First-principles data

SCAN run on Mo2InGaO6 [Pm] (remark: doubtful) finished: near-EF spin polarization = 30.13 %
DFT (LDA) run on Ag5Sn [R32] finished: density of states within about 0.2 eV of the Fermi energy = 0.277 states/eV per atom
DFT-r2SCAN run on ordered In0.75Al0.25As0.25Sb0.75 [R3m] finished: calculated electronic band gap = 0.00 eV
AM05 run on SrMgCd2Zn2 [P-3m1] finished: formation energy from the elements = -0.15 eV/atom